LaAgF₄ (P4/mmm, no. 123); PET-MAD-S 1.6 (machine-learned potential); Voigt–Reuss–Hill shear modulus: 24.15 GPa; VRH-averaged elastic modulus E: 65.15 GPa; elastic stiffness coefficient c11: 137.3 GPa; elastic stiffness coefficient c12: 57.38 GPa; elastic stiffness coefficient c13: 45.71 GPa; elastic stiffness coefficient c33: 90.92 GPa